Calculated properties

Crystal  Symmetry  Case  Theory  Remark  Result
amorphous indium gallium zinc oxide with an atomic ratio of In:Ga:Zn = 5:1:3  -  In atom (neighbours O at 2.11, 2.12, 2.13, 2.14 and 2.21 Å; nearest metal In at 3.09 Å; 5.58 Å from the defect) at an O vacancy holding one H (charge 0; as H on metal; the missing O was bonded to 1 Ga and 2 Zn; nearest metals Zn at 1.6 Å, Zn at 2.0 Å, Ga at 2.3 Å, In at 3.1 Å and Ga at 3.4 Å)  HSE06 on r²SCAN geometries  not checked against measurements; a learned potential made the glass; it may ionize in a larger cell; this method's Ga and In couplings were 30 to 70% too small in two measured radicals; the isotropic part lacks core polarization; this form is never the stable one in HSE06  isotropic part of the ¹¹⁵In hyperfine tensor 387 MHz; smallest-magnitude principal value of the ¹¹⁵In hyperfine tensor 360 MHz; intermediate-magnitude principal value of the ¹¹⁵In hyperfine tensor 362 MHz; ¹¹⁵In hyperfine interaction along the principal axis of strongest coupling 438 MHz
the aqueous cleavage of the Si-N bond of SiF3-NHBH2 (a cluster model of SiBN) by OH⁻  -  3 further explicit waters, etchant at 1 mol/L, associative path  DLPNO-CCSD(T)/CBS//B3LYP-D4 plus ωB97M-V/SMD solvation  this method missed its lab check; ωB97M-V's Si-N barriers are far below those from measured etch rates  Gibbs free energy barrier at 25 °C (largest rise from the reactants or any preceding minimum) 100.4 kJ mol⁻¹; log10(k_Eyring/s⁻¹) per bond at 25 °C with 1 mol/L etchant -4.8
OH-covered β-Ga₂O₃(010) (terminal hydroxyl density 5.8 nm⁻², bridging hydroxyl density 5.8 nm⁻²)  -  C atom (in C4H10GaO3; bonded to 2 H, C and Ga; C-C 1.54 Å, C-Ga 1.97 Å) of the adsorbed product of the step O-GaEt2* + O3 → O-GaEt(CH2CH2-OOOH)* (earlier: GaEt3 binds at O-H and loses Et as C2H6), coverage 0.73 per nm²  r²SCAN ΔSCF on r²SCAN+rVV10 geometries  its lab check passed, but had no case like this; the product may have lower forms  BE(C 1s) relative to E_vac of the surface prior to adsorption (single-line experimental calibration) 288.54 eV
monoclinic zirconia  -  Ba_Zr, net spin 1 μB at charge -1 and 0 μB at charge -2  HSE06 hybrid DFT  one charge is never the lowest (negative U); the host also self-traps holes; such barriers missed their lab check, and real ones can be far lower  nonradiative hole capture barrier in the Marcus approximation, charge state -2 before capture 0.00 eV
cation-codoped polar orthorhombic HfO₂ containing Ga (9.38% of cation sites) and V (9.38% of cation sites)  -  stress-free, one quasi-random Hf26Ga3V3O64 cell  r²SCAN+rVV10  -  volume per cation 32.85 Å^3; mean anion polar displacement (fluorite reference) 0.195 angstrom
amorphous In-Ga-Zn oxide (In:Ga:Zn = 2:1:2)  -  O atom (neighbours Ga at 1.84 Å (which has 4 O), Zn at 2.00 Å (4 O), Zn at 2.07 Å (3 O), Zn at 2.28 Å (4 O); 2.63 Å from the defect) at interstitial H (charge -1; as H on metal; nearest metals Zn at 1.7 Å, Zn at 1.7 Å, In at 3.2 Å, In at 3.2 Å and Zn at 3.5 Å)  r2SCAN meta-GGA  not checked against measurements; a learned potential made the glass; usually not the lowest form at this charge; without the cell's charged background, about 0.2 eV higher per unit of positive charge; with the core hole its sign may differ  initial-state oxygen 1s core-electron binding energy minus its mean value in the film without defects -0.41 eV; initial-state chemical shift of the O 1s XPS binding energy from the same atom's defect-free value -0.46 eV
amorphous In-Ga-Zn oxide (In:Ga:Zn = 1:3:6)  -  O atom (bonded to 1 In, 1 Ga and 1 Zn; 3.14 Å from the defect) at an O vacancy holding one H (charge +1; as H on metal; the missing O was bonded to 1 In, 1 Ga and 2 Zn; nearest metals Zn at 1.9 Å, Zn at 2.0 Å, Ga at 2.4 Å, In at 2.4 Å and Zn at 2.9 Å)  LAK on r²SCAN geometries  such values missed their lab check; a learned potential made the glass  ¹⁷O QCC (C_Q) 3.18 MHz
AlP (F-43m) with Zn replacing 3.12% of the Al atoms (7.6×10²⁰ cm⁻³)  -  periodic array of neutral dopants, at the undoped r2SCAN lattice, no spin-orbit coupling  TASK on r²SCAN geometries  not checked against measurements  shift of the lowest VBM sublevel (doped − undoped) -0.465 eV; spectral weight carried by the lowest component of the split valence band maximum 9 %; shift of the second-lowest VBM sublevel (doped − undoped) 0.137 eV; SW of the 2nd-lowest VBM sublevel 89 %
initially bare cubic TaN(100), after adsorbing 1.3 H per nm²  -  0.77 nm² cell  r²SCAN+rVV10  the starting surface has a lower form  mean Bader charge before modification of surface Ta bonded to 1 H of the added atoms 1.90 e; post-modification mean Bader charge of surface Ta bound to 1 added H 2.04 e; average initial length of the Ta–N back bonds left unbroken by the modification, for surface Ta atoms that bond to 1 added H 2.189 angstrom; mean d(Ta–N) of intact back bonds, post-modification, surface Ta with 1 added H 2.235 angstrom
low-cristobalite SiO₂(101) (single-silanol coverage: 4.9 nm⁻²)  -  band of the O-H stretch of weakly hydrogen-bonded OH bonded to Si (2 modes per cell) at the reacting site before the step O-HfCl3* + H2O2 → O-HfCl2(OOH)* + HCl (earlier: HfCl4 binds at O-H and loses Cl as HCl), 1.6 nm² cell  r²SCAN+rVV10  such values missed their lab check in r2SCAN+rVV10  lowest harmonic frequency in the band 3776 1/cm; upper end of the band's harmonic frequency range 3783 1/cm
reaction tmm* → CH2CCH2* + CH2* on Al-terminated NiAl(100)  -  tmm: trimethylenemethane  r²SCAN+rVV10//rev-vdW-DF2  the same calculation in rev-vdW-DF2 missed its lab check  Ea from the adsorbed reactant 2.20 eV
single Mn adatom on Ag(111) with both in-plane lattice constants reduced by 3%  -  -  transition-state theory on RPBE with r²SCAN+rVV10's prefactor  not checked against measurements; only a scale, as the barrier is under 3 kT  adatom hop rate per path along the easy diffusion direction at 25 °C 4.6e+11 s⁻¹; adatom hop rate per path along the easy diffusion direction at 100 °C 5.8e+11 s⁻¹; adatom hop rate per path along the easy diffusion direction at 250 °C 7.7e+11 s⁻¹; adatom hop rate per path along the easy diffusion direction at 400 °C 9e+11 s⁻¹
baddeleyite-type hafnium oxide  -  (Nb_Hf–Lu_Hf) defect complex, charge -1, spin 1/2, about C1 symmetry, nucleus: O with 1 Nb at 2.02 Å and 2 Hf at 2.07 to 2.12 Å, 2.02 Å from the atom with the most spin  r²SCAN on HSE06 geometries  the sign means little, as η is near 1  ¹⁷O quadrupolar coupling constant CQ -1.41 MHz
4H-SiC(0001) with a monolayer of H (one on each outermost Si atom)  -  etch step (*C)3Si• + ClF3(g) → (*C)3SiF + ClF2(g) (the dangling bond taking F from ClF3), 0.98 nm² cell  RPBE//r²SCAN+rVV10  not checked against measurements; a structure isn't fully relaxed; on the hexagonally stacked one of this polytype's two terraces  E_rxn (non-interacting products minus non-interacting reactants) -4.23 eV
freestanding (0001)-oriented film of wurtzite ZnO (P63mc, 6 cation layers thick)  -  2×2 cell, with 1 × (NH2⁻ added on the positive face and H⁺ added on the negative face) per 36 Å² cell  r²SCAN+rVV10  not checked against measurements; includes the effect of the field from its faces' net charge  surface excess stress per side of the slab, parallel to the 6.46 Å cell axis (negative if compressive) -3.32 N/m; excess stress per surface transverse to the 6.46 Å cell edge (positive values tensile) -4.08 N/m; magnitude of the excess shear stress per face along the 6.46 Å cell edge 0.00 N/m
amorphous In-Zn-O with In:Zn = 5:1  -  12 Zn atoms, defect-free, quenched sample 4  LAK on r²SCAN geometries  such values missed their lab check; a learned potential made the glass  mean absolute ⁶⁷Zn quadrupolar coupling constant C_Q over all sites 23.7 MHz; mean zinc-67 quadrupolar coupling magnitude C_Q for the 8 atoms with 4 oxygen nearest neighbours 25.9 MHz; mean zinc-67 quadrupolar coupling magnitude C_Q for the 4 atoms with 5 oxygen nearest neighbours 19.3 MHz
reaction Hf(N(CH3)2)(Cp)* → Hf(Cp)* + N(CH3)2* on Hf/N-terminated HfN(100)  -  -  RPBE//rev-vdW-DF2  -  Ea from the adsorbed reactant 1.56 eV
CH3OH adsorbed on Rh(211) precovered with 1.7 (MeCp) per nm²  -  1.78 nm² cell  RPBE//rev-vdW-DF2  the same calculation in rev-vdW-DF2 missed its lab check on clean surfaces; the layer has a lower arrangement that the search missed; the clean surface's cell may differ in width  shift in adsorption energy vs. the clean surface (positive if weaker) 0.09 eV
amorphous GeSe2  -  one CO2 molecule, at one cell's bottleneck, centred 2.42 Å from the nearest atom of the undisturbed glass, closest contact O to Se 2.83 Å  r²SCAN+rVV10  a learned potential made the glass  jump distance 3.8 angstrom; largest net atomic displacement in the glass network on barrier crossing 1.0 angstrom; energy barrier for that single jump from its higher-energy side at coarser settings 0.12 eV; single-hop migration barrier from the deeper site (coarser settings) 0.77 eV
Rh(CH₂CHCH₂)(CO) + CH₃OH → RhH(CH₂CHCH₂)(CH₃O)(CO) (gas phase, oxidative addition)  -  -  transition-state theory with Eckart tunneling on ωB97M-V//ωB97X-D3(BJ)  this method missed its lab check on rates; may be far slower at low pressure  log10 of the high-pressure-limit rate constant (cm³ molecule⁻¹ s⁻¹) at 100 °C -21.5; log10 of the high-pressure-limit rate constant (cm³ molecule⁻¹ s⁻¹) at 200 °C -20.0; log10 of the high-pressure-limit rate constant (cm³ molecule⁻¹ s⁻¹) at 300 °C -19.1; log10 of the high-pressure-limit rate constant (cm³ molecule⁻¹ s⁻¹) at 400 °C -18.4
SiMe3Cl adsorbed on bare anatase TiO2(001)  -  coverage 0.78 per nm², reacted: split into SiC3H9 (on O) and Cl (on Ti), 1 Si-Cl bond opened  rev-vdW-DF2//r²SCAN+rVV10  not checked against measurements; the real surface's reconstruction is left out; the surface is metastable, as it has a lower form; other products may be lower  reaction energy for chemisorption from the gas, with reaction at the surface (negative = exothermic) -2.08 eV
amorphous In-Ga-O with In:Ga = 1:1  -  O atom (bonded to 2 In and 1 Ga at 1.84 to 2.11 Å), defect-free, quenched sample 7  r²SCAN with semicore states  such values missed their lab check; a learned potential made the glass  ¹⁷O QCC (C_Q) 4.15 MHz
initially bare ZrN(100), after replacing 1.2 N per nm² by 3 Cl each  -  reaction N(surface) + 3/2 Cl2(g) → 3 Cl(surface) + 1/2 N2(g), 0.84 nm² cell  rev-vdW-DF2//r²SCAN+rVV10  not checked against measurements  cumulative average reaction energy up to this coverage, starting from zero -6.01 eV
amorphous Ga-Zn oxide (Ga:Zn = 5:1)  -  O atom (neighbours Ga at 1.86 Å (which has 4 O), Ga at 1.90 Å (3 O), Ga at 1.92 Å (5 O); 3.07 Å from the defect) at an O vacancy holding one H (charge 0; as H on metal; the missing O was bonded to 3 Ga and 1 Zn; nearest metals Ga at 1.6 Å, Ga at 1.9 Å, Ga at 2.0 Å, Zn at 2.6 Å and Ga at 3.5 Å)  HSE06 on r²SCAN geometries  a learned potential made the glass; this form is never the stable one in HSE06  integrated s spin density within the atom's PAW sphere 0.007 electrons; α minus β p-electron population in the atom's PAW sphere 0.069 electrons
bare InAs(110)  -  surface As atom (bonded to H and 3 In; 0.4 Å below the adsorbate-free surface's top heavy atom) beside the adsorbed product of the step NH3 → NH2* + H* (NH3 dissociates at a bond to H), coverage 0.64 per nm²  r²SCAN ΔSCF on r²SCAN+rVV10 geometries  its lab check passed, but had no case like this; the product may have lower forms  As 3d5/2 core-level shift with respect to the substrate line 0.59 eV; initial-state part of BE(As 3d5/2) − BE(substrate As 3d5/2) 0.16 eV; final-state component of the As 3d5/2 CLS (referenced to the substrate line) 0.43 eV
formation of [Hf(C₇H₃NO₄)(OH)₂(H₂O)₂] from [Hf(OH)₄(H₂O)₂] and C₇H₅NO₄ in aqueous solution with release of 2 H₂O  -  ligand, in any protonation state: dipicolinate  ωB97M-V/SMD//B3LYP-D4 with 12 explicit outer waters  not checked against measurements, and ωB97M-V/SMD's mean absolute error on binding constants is 2.5 log units  logarithm of the equilibrium constant (log_10 K) at 25 °C 20.8; standard reaction Gibbs energy at 25 °C -118.5 kJ mol⁻¹
amorphous In-Zn-O with In:Zn = 1:5  -  O atom (bonded to 4 Zn; 3.06 Å from the defect) (the lower in coupling of 2 such) at an O vacancy holding one H (charge -1; as H on metal; the missing O was bonded to 2 In and 2 Zn; nearest metals Zn at 1.8 Å, Zn at 2.0 Å, In at 2.3 Å, In at 2.7 Å and Zn at 3.4 Å)  HSE06 on r²SCAN geometries  such values missed their lab check; a learned potential made the glass; it may ionize in a larger cell; metals trap two of the electrons, and in HSE06 such forms are almost never as stable as charge +1  ¹⁷O QCC (C_Q) -2.15 MHz
Nb7B4C4  Immm  r2SCAN structure, axes a < b < c  LAK  -  product of bulk resistivity and electron mean free path for current along a, with constant mean free path 14.0 ×10⁻¹⁶ Ω m²; resistivity–mean free path product for transport along b, constant-λ approximation 16.5 ×10⁻¹⁶ Ω m²; ρ₀λ product along c (constant mean free path approximation) 59.4 ×10⁻¹⁶ Ω m²; ρ×λ figure of merit (constant mean free path, from the isotropic average of the conductivity tensor) 20.1 ×10⁻¹⁶ Ω m²
amorphous In-Ga oxide (In:Ga = 3:1)  -  In atom (bonded to 5 O; 2.07 Å from the defect) at an O vacancy (charge +2; the missing O was bonded to 4 In; nearest metals In at 2.1 Å, In at 2.2 Å, In at 2.4 Å, In at 2.6 Å and In at 3.5 Å)  LAK on r²SCAN geometries  such values missed their lab check, which had only other elements; a learned potential made the glass; the structure isn't a minimum in HSE06; the sign means little, as η is near 1  C_Q(¹¹⁵In) 315 MHz
zinc-blende ZnTe  -  Sb_Zn, in its lowest form at each charge  HSE06 hybrid DFT  not checked against measurements  ΔE^f (q = +1, EF = Ev, hydrostatic, ΔV/V0 = -1.5%) 130 meV; ΔE^f (q = +1, EF = Ev, hydrostatic, ΔV/V0 = +1.5%) -125 meV; formation energy shift for q = +1 at EF = EV under -2% in-plane biaxial strain on (001), energetically preferred orientation 211 meV; formation energy shift for q = +1 at EF = EV under +2% in-plane biaxial strain on (001), energetically preferred orientation -65 meV; E_form(ε = -1%) − E_form(ε = 0), uniaxial σ ∥ [110], q = +1, EF = EV, lowest-energy orientation 82 meV; E_form(ε = +1%) − E_form(ε = 0), uniaxial σ ∥ [110], q = +1, EF = EV, lowest-energy orientation -20 meV
hafnon (hafnium silicate)  -  Bi_Hf, charge 0, spin 1/2, about D2d symmetry, nucleus: Bi with 8 O at 2.21 to 2.35 Å, part of the defect and with the most spin  PBEsol on HSE06 geometries  the isotropic part lacks core polarization  ²⁰⁹Bi isotropic hyperfine coupling constant A_iso 29952 MHz; anisotropic ²⁰⁹Bi hyperfine constant b (A∥ = a + 2b) 3.69 MHz
H_fcc/Ru(0001) at θ_H = 1  -  S atom (bonded to 2 O, and to 2 Ru of the surface) of intact adsorbed SO2, coverage 0.99 per nm²  r²SCAN on r²SCAN+rVV10 geometries  a bond of the surface opens  ground-state Bader charge of S 1.89 e; S Bader charge (core-hole state, incl. hole charge) 1.37 e; Bader electron gain ΔN of the adsorbate in response to core ionization (overestimates the transferred charge) 0.95